Simulation summary

Cu<sub>2</sub>Pt(001) surface (I4<sub>1</sub>/amd, tetragonal), 11.1 Å film by optB88-vdW -> density of states within about 0.2 eV of the Fermi level 0.454 states/eV per atom
IS<sub>2</sub>SbSr(110) surface (P2<sub>1</sub>/m, monoclinic), 4.2 Å film by HSE06 hybrid DFT -> electron affinity 3.40 eV
AlAs<sub>2</sub>Zr<sub>6</sub>, thin film exposing the (10-10) face, about 13 Å thick (on the ordered crystal's own axes), with Sc for the outermost Zr by DFT (PBEsol) -> mean distance to the nearest neighbour 2.728 Å, height between the outermost atoms 11.05 Å, distance from a replaced site to the nearest atom of the rest of the film 2.731 Å
K2MoO3S (P-1), F substituting for S, 1 in 4 by DD-RSH-CAM -> theoretical gap between filled and empty levels 4.334 eV, net spin moment of the cell 1 μB, largest spin moment on one atom 0.437 μB
CoF<sub>6</sub>Rh(11-20) surface (R-3, rhombohedral), 7.4 Å film by r2SCAN+rVV10 -> ionization energy 7.69 eV
In<sub>2</sub>ScY<sub>2</sub>(100) surface (P4/mbm, tetragonal), 11.7 Å film by PET-MAD-S 1.6 (machine-learned potential) -> surface energy 1.42 J/m2
AgAl<sub>8</sub>Ti<sub>2</sub>W (P4mm, tetragonal), cadmium dopant on an aluminum site (next to 8 Al and 4 W), 1 in 16 by MS2 -> density of states within about 0.4 eV of the Fermi level 0.540 states/eV per atom
Zn2Ga2Al3 (C2/m), (100) surface, 5.7 Å film by DFT (PBEsol) (remark: doubtful) -> density of states within about 0.2 eV of the Fermi level 0.314 states/eV per atom
VWMoMn (F-43m), neutral W-on-Mn antisite, 32-atom cell, from the pure elements by r2SCAN meta-GGA (remark: doubtful: the cells may be in different spin or electronic states, so their differences needn't come from the stated change) -> defect formation energy -0.72 eV
N<sub>6</sub>NbTi<sub>3</sub>Zr<sub>2</sub> (Pm, monoclinic), neutral antisite zirconium on the titanium sublattice (site 1 of 3), 24-atom cell by rev-vdW-DF2 -> density of states within about 0.4 eV of the Fermi level 0.376 states/eV per atom
Cu<sub>3</sub>O<sub>6</sub>V(100) surface (Cmc2<sub>1</sub>, orthorhombic), 7.9 Å film by DFT (PBEsol) -> net moment 0.02 μB/atom
ordered In<sub>0.25</sub>Al<sub>0.75</sub>N (Pm, monoclinic), neutral nitrogen vacancy (site 6 of 8), 32-atom cell by DD-PBE0 -> theoretical gap between filled and empty levels 0.000 eV